Calculated properties

tetragonal Ir4NiLa2Si3 (P-4m2)
functional: DFT (r2SCAN)
mean Bader basin volume (La): 19.2 Å³
mean Bader basin volume (Ni): 12.1 Å³
mean Bader basin volume (Ir): 22.3 Å³
mean Bader basin volume (Si): 11.5 Å³

rhombohedral PdNiF2 (R-3m)
functional: r²SCAN+U+rVV10
mean Bader basin volume (Ni): 8.2 Å³
mean Bader basin volume (Pd): 23.9 Å³
mean Bader basin volume (F): 11.9 Å³

cubic Ru4ThAs12 (Im-3)
functional: DFT (r2SCAN)
mean Bader basin volume (Th): 21.8 Å³
mean Bader basin volume (Ru): 16.2 Å³
mean Bader basin volume (As): 18.6 Å³

tetragonal Pt2RuLa3 (P4/mmm)
functional: DFT (r2SCAN)
mean Bader basin volume (La): 20.6 Å³
mean Bader basin volume (Ru): 25.6 Å³
mean Bader basin volume (Pt): 27.4 Å³